Calculated properties

| Compound | Symmetry | Method | Shear modulus μ [GPa] | Elastic modulus [GPa] |
|---|---|---|---|---|
| cubic perovskite PbMoO3 | - | DFT-r2SCAN | 65 | 176 |
| RaCu2O4 (radium copper oxide) | P4/mnc | r²SCAN+U | 24 | 62 |